DFT results

Compound  Symmetry  System  Theory  Remark  Isotropic ¹⁷⁷Hf hyperfine coupling a [MHz]  Axial ¹⁷⁷Hf hyperfine coupling b (A∥ = a + 2b) [MHz]
baddeleyite-type HfO2  -  Sn_Hf-V_O pair, charge -1, spin 1/2, on the O site with 3 Hf at a mean 2.08 Å, about C1 symmetry, nucleus: Hf with 6 O at 2.03 to 2.24 Å, 3.0 Å from the atom with the most spin  PBEsol on HSE06 geometries  the isotropic part lacks core polarization  49.6  7.76
HfZrO4  Pc  point defect La_Zr, polar orthorhombic phase, Hf and Zr in alternate (001) planes, charge 0, spin 1/2, about C1 symmetry, nucleus: Hf with 7 O at 2.01 to 2.34 Å, 2.08 Å from the atom with the most spin  PBEsol on HSE06 geometries  a lower, rearranged state exists; the isotropic part lacks core polarization  -16.4  -0.76